DFT results

La8ZnIn3 in Cmc21 | r2SCAN meta-GGA | mean Bader charge on lanthanum atoms 0.87 e | mean Bader charge on zinc atoms -1.61 e | mean Bader charge on indium atoms -1.79 e
Cs2Cd2Se2S in #12 | r²SCAN+rVV10 | S 3p electron count per atom (filled states) 5.4 | VBM-referenced center of mass of the occupied S 3p partial DOS -1.06 eV
LiSrY2(BO3)3 in P321 | r2SCAN meta-GGA | Y 4d electron count per atom (filled states) 1.1 | VBM-referenced center of mass of the occupied Y 4d partial DOS -2.98 eV | B 2p electron count per atom (filled states) 1.0 | VBM-referenced center of mass of the occupied B 2p partial DOS -4.01 eV | O 2p electron count per atom (filled states) 5.0 | VBM-referenced center of mass of the occupied O 2p partial DOS -2.40 eV
Sr2RhPt3Sn4 in P-4m2 | r2SCAN meta-GGA | electronic DOS at the Fermi energy 0.55 per eV per atom
β-LiSn | r2SCAN meta-GGA | interband contribution to ε2 at 0.5 eV 66 | interband contribution to ε2 at 0.75 eV 43 | interband contribution to ε2 at 1 eV 32 | interband contribution to ε2 at 1.25 eV 26 | interband contribution to ε2 at 1.5 eV 27 | interband contribution to ε2 at 2 eV 27
Y2MoO3(SeO3)3 in P-1 | r²SCAN shifted to the HSE06 gap | long-wavelength refractive index 2.04 | high-frequency dielectric constant 4.17 | refractive index at a wavelength of 589 nm 2.09 | Δn(λ → ∞) 0.151 | Δn at 589 nm 0.178 | Abbe number Vd 27
NaInSnF6 in #102 | r2SCAN meta-GGA | atomic volume 16.0 Å^3/atom
Cs3Sb2I6Cl3 in #164 | r²SCAN+rVV10 | atomic volume 40.4 Å^3/atom
Rb4NaZn3F12 in #229 | r2SCAN meta-GGA | unscreened intraband plasma energy 1.05 eV | energy of the lowest plasmon mode 0.83 eV | width of the transparency window above the plasmon 1.87 eV | percentage of solar radiation absorbed by an opaque slab 91 % | visible light transmittance of a 10 nm film 98 % | average imaginary part of the interband relative permittivity (800–2500 nm) 0.40
Cs2Pd3Se4 in Fmmm | HSE06 hybrid DFT | calculated band gap 1.81 eV
Fr2Li2SiO4 in P-1 | r2SCAN meta-GGA | Si 3p electron count per atom (filled states) 0.9 | VBM-referenced center of mass of the occupied Si 3p partial DOS -3.27 eV | O 2p electron count per atom (filled states) 5.3 | VBM-referenced center of mass of the occupied O 2p partial DOS -1.77 eV
In2SnTe in I-42d | r²SCAN+rVV10 | bulk modulus B 39 GPa